We ran r2SCAN on monoclinic IrNiY3 (C2/m) and found that its width of the photon-energy range with hyperbolic dispersion is 0.00 eV and its average interband dielectric loss factor ε″ over the 800–2500 nm band is 38. We ran r²SCAN+rVV10 shifted to the HSE06 gap on trigonal NpHgNaCl6 (P312) and found that its static index of refraction (electronic only) is 2.49, its ε∞ is 6.19, its real refractive index (589 nm) is 1.68, its Δn(λ → ∞) is 0.071, its Δn(589 nm) is 0.070 and its photon energy hν at the 1 per micron onset of direct absorption is 1.07 eV. We ran HSE06 on trigonal Ag2EuTe2 (P-3m1) and found that its theoretical band-gap energy is 1.38 eV. We ran r²SCAN+U on monoclinic Co5Ca6O15 (C2) and found that its net magnetic moment μ is 0.04 Bohr magnetons per atom.